crystal & system & method & remark & result \\
\hline
amorphous phase of In-Ga-Zn-O with 1:1:2 cation stoichiometry & O atom (bonded to 1 In and 3 Zn; 3.62 Å from the defect) at an O vacancy (charge +2; the missing O was bonded to 2 In and 1 Ga; nearest metals In at 2.2 Å, Ga at 2.5 Å, In at 2.5 Å, Zn at 3.4 Å and In at 3.9 Å) & DFT (r2SCAN) & such values missed their lab check; a learned potential made the glass; includes a lasting rearrangement of the glass & ¹⁷O quadrupole coupling constant (C_Q) 0.84 MHz; EFG asymmetry parameter η 0.55 \\
InGaZnO₄ in the amorphous phase & O atom (bonded to 2 In and 2 Zn; to 2 In and 1 Zn without the defect; 2.93 Å from the defect) at an O vacancy (charge +2; the missing O was bonded to 2 Ga and 1 Zn; nearest metals Ga at 2.1 Å, Zn at 2.2 Å, Ga at 2.6 Å, Zn at 3.0 Å and In at 3.2 Å) & HSE06 on r2SCAN geometries & such values missed their lab check; a learned potential made the glass & ¹⁷O quadrupole coupling constant (C_Q) 2.53 MHz \\
amorphous phase of In-Ga-Zn-O with 10:1:1 cation stoichiometry & O atom (bonded to 4 In; to 3 In without the defect; 2.90 Å from the defect) at interstitial H (charge +1; as a hydroxyl; nearest metals In at 2.5 Å, In at 2.6 Å, In at 2.8 Å, In at 2.9 Å and In at 2.9 Å) & LAK on r2SCAN geometries & such values missed their lab check; a learned potential made the glass; the structure isn't a minimum in HSE06; includes a lasting rearrangement of the glass & ¹⁷O quadrupole coupling constant (C_Q) -3.02 MHz \\
amorphous gallium-zinc oxide (1:2 Ga:Zn) & O atom (bonded to 1 Ga and 3 Zn; 3.80 Å from the defect) at an O vacancy holding two H (charge 0; as two H on metals; the missing O was bonded to 2 Ga and 1 Zn; nearest metals Ga at 1.8 Å, Zn at 2.0 Å, Zn at 2.5 Å, Zn at 2.6 Å and Zn at 3.5 Å) & DFT (r2SCAN) & such values missed their lab check; a learned potential made the glass; includes a lasting rearrangement of the glass & ¹⁷O quadrupole coupling constant (C_Q) 2.93 MHz; EFG asymmetry parameter η 0.85 \\
amorphous indium-gallium oxide (2:1 In:Ga) & O atom (bonded to 3 In and 1 Ga; 2.89 Å from the defect) at an O vacancy holding one H (charge -1; as H on metal; the missing O was bonded to 2 In and 1 Ga; nearest metals In at 1.8 Å, In at 2.2 Å, Ga at 2.9 Å, Ga at 3.2 Å and Ga at 3.2 Å) & DFT (r2SCAN) & such values missed their lab check; a learned potential made the glass; it may ionize in a larger cell; metals trap two of the electrons, and in HSE06 such forms are almost never as stable as charge +1 & ¹⁷O quadrupole coupling constant (C_Q) -3.66 MHz; EFG asymmetry parameter η 0.22 \\
amorphous phase of In-Ga-Zn-O with 5:1:3 cation stoichiometry & O atom (bonded to 2 In, 1 Ga and 1 Zn; 3.53 Å from the defect) at an O vacancy (charge +2; the missing O was bonded to 4 In; nearest metals In at 2.1 Å, In at 2.4 Å, In at 2.5 Å, In at 2.6 Å and Zn at 3.7 Å) & HSE06 on r2SCAN geometries & such values missed their lab check; a learned potential made the glass & ¹⁷O quadrupole coupling constant (C_Q) 2.43 MHz \\
Ga₂O₃ in the amorphous phase & O atom (bonded to 3 Ga; 2.42 Å from the defect) at an O vacancy holding one H (charge -1; as H on metal; the missing O was bonded to 3 Ga; nearest metals Ga at 1.3 Å, Ga at 1.6 Å, Ga at 2.6 Å, Ga at 3.5 Å and Ga at 3.5 Å) & LAK on r2SCAN geometries & such values missed their lab check; a learned potential made the glass; metals trap two of the electrons, and in HSE06 such forms are almost never as stable as charge +1 & ¹⁷O quadrupole coupling constant (C_Q) 5.52 MHz \\
amorphous indium-gallium oxide (1:1 In:Ga) & O atom (bonded to 1 In and 2 Ga; 1.95 Å from the defect) at interstitial H (charge +1; as a hydroxyl; nearest metals Ga at 2.4 Å, In at 2.7 Å, Ga at 3.0 Å, Ga at 3.0 Å and In at 3.1 Å) & LAK on r2SCAN geometries & such values missed their lab check; a learned potential made the glass & ¹⁷O quadrupole coupling constant (C_Q) 4.38 MHz \\